Simulation summary

Q: What does harmonic transition-state theory on RPBE//rev-vdW-DF2 give for CuI* → Cu* + I* on θ-CuAl2(001) (Al-terminated) with 6.2 C2H5/nm² preadsorbed (1.46 nm² cell) (remark: the surface itself rearranges; the layer rearranges into a higher form than its reference, and a lower one may exist; the layer has a lower arrangement that the search missed; the barrier may be too high, as the path starts above the reactants' lowest state; the saddle has no imaginary mode on a rigid slab)?
A: The log₁₀ of the forward rate constant kf (s⁻¹) at 200 °C is 4.7, the log₁₀ of the forward rate constant kf (s⁻¹) at 300 °C is 6.0 and the log₁₀ of the forward rate constant kf (s⁻¹) at 400 °C is 6.9.

Task: estimate the HSE06 ΔSCF on r2SCAN+rVV10 geometries result for an O atom (in C6H16O4V; bonded to C and V; accepting an H bond from O; one of 2 alike) of the adsorbed product of the step O-VO(OiPr)2* + H2O → O-V(OH)2(OiPr)2* (earlier: VO(OiPr)3 binds at O-H and loses OiPr as iPrOH) on α-cristobalite SiO2(101) slab with single (Q3) silanols at a coverage of 4.9 nm⁻² (coverage 0.61 per nm²) (remark: its lab check passed, but had no case like this; the product may have lower forms).
Answer: O 1s core ionization energy (relative to the vacuum level of the surface with no adsorbate, calibrated using one experimental peak) 537.42 eV and O 1s BE shift from the substrate signal -0.53 eV

Task: estimate the r2SCAN with half a core hole result for an O atom (of a hydroxyl; neighbours Ga at 1.85 Å (which has 4 O), In at 2.16 Å (5 O); H at 0.990 Å; 0.99 Å from the defect) at interstitial H (charge +1; as a hydroxyl; nearest metals Ga at 2.4 Å, Ga at 2.6 Å, In at 2.8 Å, Zn at 3.1 Å and In at 3.3 Å) in amorphous indium gallium zinc oxide with an atomic ratio of In:Ga:Zn = 1:1:2 (1 eV broadening, energy scale calibrated to ZnO's measured peak) (remark: not checked against measurements; a learned potential made the glass).
Answer: O K-edge σ_abs at peak 1 of 3 0.77 Mb, cross section at the 2nd of 3 maxima in the O K-edge NEXAFS 1.28 Mb and peak absorption cross section σ_peak at the oxygen K edge (3rd peak out of 3) 1.31 Mb

Q: What does HSE06 on r2SCAN+rVV10 geometries give for orthorhombic antipolar ZrO2 (space group No. 61, Pbca) containing scandium on 9.38% and vanadium on 9.38% of its cation sites (stress-free, one quasi-random Zr26Sc3V3O64 cell) (remark: not checked against measurements)?
A: The relative energy with respect to the ferroelectric Pca2_1 phase is 41.9 meV per formula unit.

Task: estimate the r2SCAN+rVV10 result for the etch step Br2(g) → Br (on 1 N and 1 Si) + Br (on 1 Si) (Br2 breaking its Br-Br bond) on bare β-Si3N4(0001) slab (1.50 nm² cell) (remark: the surface is metastable, as it has a lower form; charges from the smooth valence density).
Answer: net Bader charge on the Si atom involved in the reaction at the transition state 2.94 e and net Bader charge on the N atom involved in the reaction at the transition state -2.18 e

Task: estimate the optB88-vdW//rev-vdW-DF2 result for the dissociation of Mo(acac)3* into Mo(acac)2* and acac* on Mo(110) with 11.4 preadsorbed Si atoms per nm² (1.75 nm² cell, acac: acetylacetonate) (remark: the same calculation in rev-vdW-DF2 missed its lab check on clean surfaces' barriers; the barrier may be far too high, as the path may not begin at the reactant's lowest pose; the path may rise further; only an estimate, as no saddle converged).
Answer: barrier height from the adsorbed reactant to the transition state 1.12 eV and TS energy vs. gas-phase reactant -0.66 eV

Task: estimate the HSE06 at r2SCAN's lattice result for F on the O site adjacent to C on the O site in orthorhombic hafnium dioxide (HfO2) [Pca21, #29] (charge +1, at a 3-fold site of O, C1 symmetry, local vibrational mode: the only one, an asymmetric Hf-C-Hf stretch) (remark: its lab check passed, but had no case like this; the structure may be metastable in r2SCAN; may lie within the host's longitudinal optical band).
Answer: harmonic frequency calculated in the 96-atom host supercell with one k-point 842 cm⁻¹

Task: estimate the one-shot HSE06 on r2SCAN+rVV10 orbitals and geometries result for a freestanding Hf0.5Zr0.5O2 membrane with (101) faces and 6 cation layers, derived from the tetragonal P42/nmc polymorph (indexed on a 3.6 × 3.6 × 5.2 Å cell, Hf and Zr in alternate planes, bare, doped with 1 Mg for Hf and 1 O vacancy per 45 Å² cell, dopants in the second cation layer) (remark: not checked against measurements; the doped film is only metastable; the k-mesh can miss a band edge).
Answer: depth of the valence band maximum below the vacuum level of the face near the dopants 6.88 eV, energy from the valence band maximum to the vacuum level at the far face 7.89 eV, electron affinity of the surface near the dopants 1.40 eV, χ (surface far from the dopants) 2.41 eV and computed VBM–CBM gap (counting any surface states) 5.48 eV